| Formula | Symmetry | Case | Method | Remark | Substitutional energy [eV] |
|---|---|---|---|---|---|
| Au3Pt2Y3 | P31m, No. 157 | Zr on the Y site (Zr_Y), 1/9 substitution | HSE06 hybrid DFT | - | 0.75 |
| Zn4Sc3La | P4/mmm, No. 123 | Mg on the Sc site (Mg_Sc) (site 2 of 3), 1/12 substitution | MS-B86bl | doubtful: it includes the strain energy of another functional's geometry | 0.22 |
| Ga6PAs5 | Pm, No. 6 | Zn on the Ga site (Zn_Ga) (site 3 of 6), 1/12 substitution | DFT (PBEsol) | doubtful | 0.66 |
| FeCoAl2 | Pmma | Sn substituting for Al (next to 2 Co and 6 Fe), 1 in 16 | r²SCAN+rVV10 | doubtful: it includes the strain energy of another functional's geometry | 1.35 |
| Ag8Ca3 | Im-3m, No. 229 | In on the Ag site (In_Ag) (6-fold site), 1/32 substitution | mBEEF | - | -0.26 |
| Al5As4Sb | Cm, No. 8 | Te on the As site (Te_As) (site 2 of 4), 1/20 substitution | DFT (PBEsol) | doubtful | 0.90 |
| TiZr2HfN4 | P4mm, No. 99 | Mo on the Zr site (Mo_Zr) (site 1 of 2), 1/8 substitution | SevenNet-0 (machine-learned potential) | - | 3.08 |
| hcp nickel | - | Pt substitutional (Pt_Ni), 1/36 substitution | DFT-LDA | doubtful: it includes the strain energy of another functional's geometry | -0.01 |